Simulation summary

With LDA, we obtain for PbCdCu₂S₂Se₂ (Fmm2, #42) (remark: doubtful: it includes the strain energy of another functional's geometry) an E_f of -0.31 eV/atom.
With r²SCAN, we obtain for InK₃Br₄ (I4/mmm, #139) (under biaxial strain of +1.2% in the (001) plane) a strain perpendicular to the (001) plane of -0.334 %.
Calculations on In₄NP₂As (P-4m2, #115) with r²SCAN yield an E_f of -0.20 eV/atom.
With PET-OMAD-S (machine-learned potential), we obtain for Zn₃Ag₂Sc₃ (P-62m, #189) a Voigt–Reuss–Hill shear modulus of 28.91 GPa, an isotropic Young's modulus in the Voigt–Reuss–Hill (VRH) scheme of 77.60 GPa, an elastic stiffness constant C11 of 117.5 GPa, an elastic stiffness constant C12 of 62.82 GPa, an elastic stiffness constant C13 of 71.43 GPa and an elastic stiffness constant C33 of 93.09 GPa.